We ran hybrid DFT (HSE06) on V_Ga–3H near the a-Al2O3/a-InGaZnO4 interface (0.4 Å into the a-InGaZnO4 from interface 1) (remark: one site in one model; this method missed its lab check) and found that its isotropic part of the 17O hyperfine tensor at the atom with the largest spin, charge state +3 is -51.0 MHz.
We ran vdW-DF2 on Sn(NMe2)4 adsorbed on W(110), with half a layer of O in threefold hollows (2×1) (non-dissociative adsorption, θ = 0.88 nm⁻²) (remark: at best metastable, as a reacted form is lower in r2SCAN+rVV10) and found that its shortest bond from adsorbate N to surface W is 2.44 angstrom.
We ran r²SCAN + transition-state theory with a kT/h prefactor on a Si dangling bond with three Si back-bonds in the near-interface region of Si(001) covered by Al2O3 (0.9 Å into the Si from interface 1, the upper (001) face of Si against Al2O3, total charge 0, reaction: Si-H + HF → Si-F + H2) (remark: one path at one site in one model; the bonds that change differ from those named; not checked against measurements) and found that its log₁₀ of the forward reaction rate (s⁻¹) including zero-point energy at 125 °C is -8.9, its log₁₀ of the forward reaction rate (s⁻¹) including zero-point energy at 400 °C is 0.2, its common logarithm of the zero-point-corrected back-reaction rate in s⁻¹ at 125 °C is -10.0 and its common logarithm of the zero-point-corrected back-reaction rate in s⁻¹ at 400 °C is -0.4.
When an In atom (bonded to 5 O; 2.67 Å from the defect) at interstitial H (charge -1; as a hydroxyl; nearest metals Ga at 2.3 Å, Ga at 2.5 Å, In at 2.7 Å, In at 2.9 Å and Ga at 2.9 Å) in melt-quenched amorphous InGaZnO4 (quench rate 3 K/ps) is calculated with DFT (r2SCAN) (remark: not checked against measurements; a learned potential made the glass; it may ionize in a larger cell; metals trap two of the electrons, and in HSE06 such forms are almost never as stable as charge +1; includes a lasting rearrangement of the glass; without the cell's charged background, about 0.2 eV higher per unit of positive charge; with the core hole its sign may differ), the initial-state contribution to the In 1s binding energy shift from the average over In atoms in the defect-free film is 0.34 eV and the initial-state In 1s core-level binding energy shift relative to the same atom in the defect-free structure is 0.05 eV.
We ran r²SCAN+rVV10//rev-vdW-DF2 on the surface reaction Ta(CH3)3Cl2* + SiCl3* ⟶ Ta(CH3)3Cl* + SiCl4* on the Si-terminated TaSi2(10-12) slab (remark: the same calculation in rev-vdW-DF2 missed its lab check) and found that its activation barrier from reactants adsorbed at infinite separation is 1.69 eV.
We ran hybrid DFT (HSE06) on an N vacancy near the interface of Si4O5N2 on Si(001) (3.4 Å into the amorphous Si4O5N2 from interface 1, at a site bonded to 3 Si) (remark: one site in one model; the defect moves or rebonds away from this site) and found that its net spin moment of the cell at charge +1 is 0.00 Bohr magnetons and its R_min(Si-Si) across the vacancy (charge +1) is 2.56 angstrom.
When EtCOOH adsorbed on amorphous Si3N4 with 4.3 NH2 and 4.3 NH per nm² (non-dissociative adsorption, θ = 0.86 nm⁻²) is calculated with r²SCAN+rVV10 (remark: one small patch, and a learned potential made the glass; the surface is metastable, as it has a lower form), the d_min(H···N) for O-H···N hydrogen bonds donated by the adsorbate is 1.57 angstrom, the largest-magnitude change in O-H bond length on adsorption (signed) is 0.074 angstrom, the largest-magnitude change in C-O bond length on adsorption (signed) is -0.034 angstrom and the largest change in carbon-carbon bond length on adsorption is 0.011 angstrom.
We ran HSE06 on r²SCAN geometries on a hydroxyl's H at interstitial H (charge +1) in amorphous In-Zn oxide (In:Zn = 2:1) (remark: such values missed their lab check, which had only other elements; a learned potential made the glass; some sites include a lasting rearrangement of the glass) and found that its mean magnitude of the ²H quadrupolar coupling constant C_Q over 8 sites is 0.231 MHz, its smallest ²H NMR quadrupolar coupling magnitude C_Q in a set of 8 sites is 0.166 MHz, its max abs(C_Q) for ²H over 8 sites is 0.261 MHz and its spread (1 s.d.) in the absolute value of the nuclear quadrupole coupling constant C_Q of ²H among 8 sites is 0.032 MHz.
We ran harmonic transition-state theory on RPBE//rev-vdW-DF2 on the surface reaction MoO2Br2_ads → MoO2Br_ads + Br_ads on Mo(110) with 10.7 × 10¹⁴ cm⁻² of preadsorbed Si (periodic surface cell of 1.12 square nanometres) (remark: no saddle, as the path falls straight to the products; may be too fast, as any rise to the separated fragments isn't counted) and found that its log10 of the probability of reaction per surface impingement from the gas at 300 °C is -0.6.
When W(CO)6 adsorbed on Si(111)-(1×1)-H with monolayer H termination of the top Si atoms (non-dissociative adsorption, θ = 0.87 nm⁻²) is calculated with r²SCAN+rVV10, the deformation energy of the substrate is 0.00 eV, the energy cost of distorting the adsorbate from its free geometry to its adsorbed geometry is 0.00 eV, the interaction energy between the distorted adsorbate and distorted surface is -0.29 eV and the nonlocal vdW term of the adsorption energy is -0.26 eV.
When O vacancy near the amorphous HfO2/amorphous In3GaZn2O8 interface (within a-HfO2, 5.5 Å beyond interface 1, first shell of 4 Hf) is calculated with HISS (remark: one site in one model; shallow levels aren't counted; a nearby site is lower; a lower state of another sort isn't counted; a lower structure may be missing), the charge state stable throughout the band gap of amorphous In3GaZn2O8 is 2 e.
We ran RPBE on lithium tantalate [R3c, #161] (LiNbO3 prototype, fully relaxed shear in the (01-12)[01-1-1] slip system) (remark: not checked against measurements; the crystal gives way abruptly) and found that its critical engineering shear strain at the stress peak is 9.6 %.
We ran r²SCAN with spin–orbit coupling + Boltzmann transport with a constant mean free path on YPd [Cmcm, #63] (r2SCAN-optimized geometry with lattice parameters a < c < b) (remark: not checked against measurements) and found that its orbital MR (B ⊥ I, Bλ = 100 T nm, three-axis average) is 0.96 %, its orbital MR (B ⊥ I, Bλ = 1000 T nm, three-axis average) is 27 %, its relative resistivity change from orbital motion in a longitudinal magnetic field, averaged over three axes at Bℓ = 100 T nm is 0.31 % and its relative resistivity change from orbital motion in a longitudinal magnetic field, averaged over three axes at Bℓ = 1000 T nm is 12 %.
When one H2O molecule in Si2N2O in the amorphous state (passing through a ring of 6 Si, 3 N and 3 O at one periodic cell's bottleneck, centred 1.4 Å from the nearest atom of the undisturbed structure, closest contact 1.47 Å between H of the gas and O of the glass) is calculated with transition-state theory on r²SCAN+rVV10 (remark: not checked against measurements; a learned potential made the glass; may hold only below about 10^2 Pa; for the intact gas, which may also react with the glass; uncertain by an order of magnitude or more; a real film may be far more permeable), the log10 permeability coefficient (mol m⁻¹ s⁻¹ Pa⁻¹) for that cell at 25 °C, dilute gas is -92.5.
We ran ωB97M(2) with measured sublimation enthalpies and rev-vdW-DF2's formation energy of the solid on the reaction MoCl5(g) + 13/4 SiH3Cl(g) → MoSi2(s) + 5/4 SiCl4(g) + 13/4 H2(g) + 13/4 HCl(g) (remark: the same calculation in ωB97M-V missed its lab check) and found that its heat of reaction at 298 K (ΔH) is -3.96 eV.
When O-doped zinc-blende Al0.75Sc0.25N with 12.5% anion substitution and compensating cation vacancies on 4.17% of cation sites (zero pressure, one Al34Sc12N42O6 SQS) is calculated with r²SCAN+rVV10, the mean q_B(Al) is 2.49 e, the mean q_B(Sc) is 1.89 e, the mean q_B(N) is -2.33 e and the mean q_B(O) is -1.63 e.
When the reaction H(g) + CH3* → CH2* + H2(g) (abstraction by a radical) at a surface C atom on otherwise hydrogen-covered 4H-SiC(000-1) (adjacent C-H group, surface supercell of 0.98 nm²) is calculated with HSE06-D3(BJ)//r²SCAN+rVV10 (remark: not checked against measurements), the adsorption energy of the reactant before it reacts (negative values mean binding) is -0.04 eV, the reaction energy after desorption of the gaseous product, relative to the separated reactants is -0.24 eV, the energy change from separated reactants to products still adsorbed on the surface is -0.31 eV and the ΔE_des of the gaseous product is 0.07 eV.
We ran r²SCAN+rVV10 with HSE06 band edges on Y on Sn's site in α-SnO [P4/nmm] (with chemical potentials relative to the elements of 0 eV for Y and 0 eV for Sn) (remark: an unsure finite-size correction; not checked against measurements) and found that its E_f(q = +1, E_F = E_VBM) is -4.07 eV and its defect formation energy with E_F halfway between the VBM and CBM is -3.94 eV.
When the reaction Hf-N + NH3 → Hf-NH2 + H-N of one molecule with one Hf-N bond in Hf2Si2O5N2 in the amorphous state (cleavage of one 2.06 Å bond chosen for a low-lying transition state, between an attacked Hf bonded to 3 O and 2 N and a leaving N bonded to 4 Hf at 94°, 103° and 136° to the cleaved bond) is calculated with rev-vdW-DF2 on r²SCAN+rVV10 geometries (remark: not checked against measurements; a learned potential made the glass; the search is unsure in glasses with a metal), the insertion energy of the intact molecule from the gas phase to a site beside the bond in the empty glass is -1.25 eV.
We ran RPBE at r²SCAN's lattice on Si on Ga's site next to interstitial N in wurtzite GaN [P63mc] (charge 0, Cs symmetry) and found that its N–N bond length at the defect is 1.445 angstrom and its defect bond length d_Si-N (shortest) is 1.669 angstrom.
When a short-circuited thin-film capacitor of (001)-oriented P4mm PbTiO3 contacted by the RuO2 planes of two SrRuO3(001) electrodes (abrupt interfaces, cubic perovskite SrRuO3 strained to match a single-domain, PbO-terminated film of 17 cation planes, biaxial film strain -1%) is calculated with LDA on r²SCAN+rVV10 geometries (remark: the same calculation in HSE06 missed its lab check; sensitive to spin; carriers spilled into the film in r2SCAN+rVV10, so barriers and fields reflect a pinned band edge, not the interface), the n-type SBH (polarization away from the interface) is 1.05 eV, the electron barrier height for polarization directed toward the interface is -0.24 eV, the hole Schottky barrier height with polarization pointing away from the interface is 0.55 eV and the hole barrier Φ_h at the interface with positive bound polarization charge is 1.83 eV.
When a Zn atom (bonded to 4 O; 2.87 Å from the defect) at interstitial H (charge -1; as H on metal; nearest metals Zn at 1.6 Å, Zn at 1.9 Å, In at 2.7 Å, Zn at 2.9 Å and Zn at 2.9 Å) in indium zinc oxide (amorphous, 1 In per 3 Zn) is calculated with DFT (r2SCAN) (remark: not checked against measurements; a learned potential made the glass; usually not the lowest form at this charge; includes a lasting rearrangement of the glass; without the cell's charged background, about 0.2 eV higher per unit of positive charge; with the core hole its sign may differ), the initial-state contribution to the Zn 1s binding energy shift from the average over Zn atoms in the defect-free film is -0.02 eV and the initial-state Zn 1s core-level binding energy shift relative to the same atom in the defect-free structure is -0.06 eV.
We ran rev-vdW-DF2 on r²SCAN+rVV10 geometries on one Ne atom in HfSiO4 in the amorphous state (min.-energy site, 1 cell, d(center–nearest atom) = 2.74 Å in pristine glass, min. contact d(Ne···O) = 2.75 Å) (remark: not checked against measurements; a learned potential made the glass) and found that its gas insertion energy E_ins (w.r.t. the free gas, negative for binding) is -0.04 eV.
We ran hybrid DFT (HSE06) on substitutional Al on the Mo site in freestanding 2H-MoTe2 monolayer (remark: a charge is only barely stable; such values missed their lab check) and found that its (1+/0) CTL above the VBM is 0.00 eV, its (1+/0) CTL below the CBM is 1.57 eV and its ε(+1/0) vs. vacuum is -5.21 eV.